| Crystal | Symmetry | Method | ρ [g/cc] | ΔE vs. competing phases [meV per atom] | Atomization energy per atom [eV per atom] | measured |
|---|---|---|---|---|---|---|
| UTeO5 | Imma | r2SCAN+rVV10 | 6.55 | 141 | 5.49 | UTeO5 (schmitterite, Pbcm): density 6.916 g/cm³ (X-ray density from cell) |
| Ge2H3NaO | P-3m1, No. 164 | r2SCAN+rVV10 | 3.05 | 89 | 3.27 | - |